Computed values

1. tetragonal GaZn2Ti3 (space group P4/mmm, No. 123), under biaxial strain of +1.5% in the (001) plane, other dimensions fixed: HISS (remark: without LO-TO splitting) highest zone-center phonon frequency 245 cm-1
2. hexagonal SrLiP (space group P-6m2, No. 187), ε_biax = +2.4% in the (11-20) plane: sX-LDA (remark: without LO-TO splitting) highest zone-center phonon frequency 435 cm-1